With r2SCAN with semicore states, we obtain for the 96 O atoms in amorphous InGaZnO4 generated with a cooling rate of 270 K/ps (sample 8, generated by quenching, no defect introduced) (remark: such values missed their lab check; a learned potential made the glass) an overall mean magnitude of the ¹⁷O NMR quadrupolar coupling C_Q of 3.78 MHz, a mean absolute ¹⁷O C_Q of the 53 OM3 sites (M = metal) of 4.62 MHz and a mean absolute ¹⁷O C_Q of the 42 OM4 sites (M = metal) of 2.73 MHz.
Calculations on an amorphous ternary oxide containing indium and gallium in a mole ratio of 1 to 1 (no defects introduced) with r2SCAN with semicore states (remark: such values missed their lab check; a learned potential made the glass) yield an average magnitude of the ¹⁷O quadrupole coupling constant C_Q (mean of 4 melt-quenched structures) of 4.19 MHz, a smallest site-averaged ¹⁷O C_Q magnitude among 4 quenched models of 4.03 MHz, an average magnitude of the ¹⁷O quadrupole coupling constant C_Q, highest of 4 melt-quenched structures of 4.43 MHz, a scatter (1σ) of the mean size of the quadrupole coupling C_Q of ¹⁷O (over 4 quenched samples) of 0.17 MHz, a mean size of the quadrupole coupling C_Q of ⁷¹Ga (mean over 4 quenched samples) of 17.5 MHz and a mean size of the quadrupole coupling C_Q of ⁷¹Ga (lowest of 4 quenched samples) of 16.6 MHz.
With HSE06 on r2SCAN geometries, we obtain for the 90 O atoms in amorphous In-Ga-Zn oxide (In:Ga:Zn = 1:1:2) (defect-free, quenched sample 2) (remark: such values missed their lab check; a learned potential made the glass) an overall mean magnitude of the ¹⁷O NMR quadrupolar coupling C_Q of 3.66 MHz, a mean absolute ¹⁷O C_Q of the 41 OM3 sites (M = metal) of 4.87 MHz and a mean absolute ¹⁷O C_Q of the 49 OM4 sites (M = metal) of 2.65 MHz.
With r2SCAN with semicore states, we obtain for the 96 O atoms in amorphous In-Ga-Zn-O (In:Ga:Zn = 3:1:2) (sample 7, generated by quenching, no defect introduced) (remark: such values missed their lab check; a learned potential made the glass) an overall mean magnitude of the ¹⁷O NMR quadrupolar coupling C_Q of 3.06 MHz, a mean absolute ¹⁷O C_Q of the 29 OM3 sites (M = metal) of 4.25 MHz and a mean absolute ¹⁷O C_Q of the 67 OM4 sites (M = metal) of 2.55 MHz.
Calculations on the 108 O atoms in amorphous Ga2O3 (sample 4, generated by quenching, no defect introduced) with LAK on r2SCAN geometries (remark: such values missed their lab check; a learned potential made the glass) yield an overall mean magnitude of the ¹⁷O NMR quadrupolar coupling C_Q of 4.88 MHz, a mean absolute ¹⁷O C_Q of the 97 OM3 sites (M = metal) of 5.11 MHz and a mean absolute ¹⁷O C_Q of the 9 OM4 sites (M = metal) of 2.48 MHz.
Calculations on the 96 O atoms in amorphous In-Ga-Zn-O (In:Ga:Zn = 1:3:2) (sample 7, generated by quenching, no defect introduced) with LAK on r2SCAN geometries (remark: such values missed their lab check; a learned potential made the glass) yield an overall mean magnitude of the ¹⁷O NMR quadrupolar coupling C_Q of 3.99 MHz, a mean absolute ¹⁷O C_Q of the 70 OM3 sites (M = metal) of 4.60 MHz and a mean absolute ¹⁷O C_Q of the 25 OM4 sites (M = metal) of 2.22 MHz.
Calculations on the 90 O atoms in amorphous ternary oxide containing indium and zinc in a mole ratio of 1 to 1 (sample 4, generated by quenching, no defect introduced) with r2SCAN (remark: such values missed their lab check; a learned potential made the glass) yield an overall mean magnitude of the ¹⁷O NMR quadrupolar coupling C_Q of 2.56 MHz, a mean absolute ¹⁷O C_Q of the 13 OM3 sites (M = metal) of 4.14 MHz, a mean absolute ¹⁷O C_Q of the 73 OM4 sites (M = metal) of 2.30 MHz and a mean absolute ¹⁷O C_Q of the 4 OM5 sites (M = metal) of 2.27 MHz.
Calculations on the 108 O atoms in amorphous ternary oxide containing indium and gallium in a mole ratio of 2 to 1 (sample 2, generated by quenching, no defect introduced) with r2SCAN (remark: such values missed their lab check; a learned potential made the glass) yield an overall mean magnitude of the ¹⁷O NMR quadrupolar coupling C_Q of 3.39 MHz, a mean absolute ¹⁷O C_Q of the 45 OM3 sites (M = metal) of 4.65 MHz and a mean absolute ¹⁷O C_Q of the 61 OM4 sites (M = metal) of 2.52 MHz.
With LAK on r2SCAN geometries, we obtain for the 78 O atoms in amorphous In-Zn oxide (In:Zn = 1:5) (defect-free, quenched sample 2) (remark: such values missed their lab check; a learned potential made the glass) an overall mean magnitude of the ¹⁷O NMR quadrupolar coupling C_Q of 2.22 MHz, a mean absolute ¹⁷O C_Q of the 73 OM4 sites (M = metal) of 2.21 MHz and a mean absolute ¹⁷O C_Q of the 4 OM5 sites (M = metal) of 1.89 MHz.
Calculations on the 84 O atoms in amorphous In-Ga-Zn-O (In:Ga:Zn = 1:3:6) (sample 1, generated by quenching, no defect introduced) with HSE06 on r2SCAN geometries (remark: such values missed their lab check; a learned potential made the glass) yield an overall mean magnitude of the ¹⁷O NMR quadrupolar coupling C_Q of 3.77 MHz, a mean absolute ¹⁷O C_Q of the 34 OM3 sites (M = metal) of 5.04 MHz and a mean absolute ¹⁷O C_Q of the 49 OM4 sites (M = metal) of 2.85 MHz.
With LAK on r2SCAN geometries, we obtain for the 102 O atoms in amorphous In-Ga-Zn-O (In:Ga:Zn = 2:3:1) (sample 1, generated by quenching, no defect introduced) (remark: such values missed their lab check; a learned potential made the glass) an overall mean magnitude of the ¹⁷O NMR quadrupolar coupling C_Q of 3.96 MHz, a mean absolute ¹⁷O C_Q of the 66 OM3 sites (M = metal) of 4.61 MHz and a mean absolute ¹⁷O C_Q of the 35 OM4 sites (M = metal) of 2.73 MHz.
Calculations on the 99 O atoms in amorphous In-Ga-Zn oxide (In:Ga:Zn = 2:1:1) (defect-free, quenched sample 4) with LAK on r2SCAN geometries (remark: such values missed their lab check; a learned potential made the glass) yield an overall mean magnitude of the ¹⁷O NMR quadrupolar coupling C_Q of 3.17 MHz, a mean absolute ¹⁷O C_Q of the 40 OM3 sites (M = metal) of 4.37 MHz and a mean absolute ¹⁷O C_Q of the 57 OM4 sites (M = metal) of 2.35 MHz.
Calculations on the 84 O atoms in amorphous In-Ga-Zn-O (In:Ga:Zn = 1:1:4) (sample 2, generated by quenching, no defect introduced) with r2SCAN with semicore states (remark: such values missed their lab check; a learned potential made the glass) yield an overall mean magnitude of the ¹⁷O NMR quadrupolar coupling C_Q of 2.96 MHz, a mean absolute ¹⁷O C_Q of the 22 OM3 sites (M = metal) of 4.37 MHz and a mean absolute ¹⁷O C_Q of the 62 OM4 sites (M = metal) of 2.46 MHz.
With r2SCAN with semicore states, we obtain for the 96 O atoms in amorphous In-Ga-Zn-O (In:Ga:Zn = 4:2:3) (sample 5, generated by quenching, no defect introduced) (remark: such values missed their lab check; a learned potential made the glass) an overall mean magnitude of the ¹⁷O NMR quadrupolar coupling C_Q of 3.37 MHz, a mean absolute ¹⁷O C_Q of the 42 OM3 sites (M = metal) of 4.58 MHz and a mean absolute ¹⁷O C_Q of the 53 OM4 sites (M = metal) of 2.43 MHz.
Calculations on amorphous In-Ga-Zn oxide (In:Ga:Zn = 10:1:1) (defect-free) with r2SCAN (remark: such values missed their lab check; a learned potential made the glass) yield an average magnitude of the ¹⁷O quadrupole coupling constant C_Q (mean of 4 melt-quenched structures) of 3.05 MHz, a smallest site-averaged ¹⁷O C_Q magnitude among 4 quenched models of 2.95 MHz, an average magnitude of the ¹⁷O quadrupole coupling constant C_Q, highest of 4 melt-quenched structures of 3.16 MHz, a scatter (1σ) of the mean size of the quadrupole coupling C_Q of ¹⁷O (over 4 quenched samples) of 0.09 MHz, a mean size of the quadrupole coupling C_Q of ⁶⁷Zn (mean over 4 quenched samples) of 21.2 MHz and a mean size of the quadrupole coupling C_Q of ⁶⁷Zn (lowest of 4 quenched samples) of 15.8 MHz.
With r2SCAN with semicore states, we obtain for the 108 O atoms in amorphous ternary oxide containing indium and gallium in a mole ratio of 1 to 2 (sample 2, generated by quenching, no defect introduced) (remark: such values missed their lab check; a learned potential made the glass) an overall mean magnitude of the ¹⁷O NMR quadrupolar coupling C_Q of 4.49 MHz, a mean absolute ¹⁷O C_Q of the 82 OM3 sites (M = metal) of 5.10 MHz and a mean absolute ¹⁷O C_Q of the 24 OM4 sites (M = metal) of 2.33 MHz.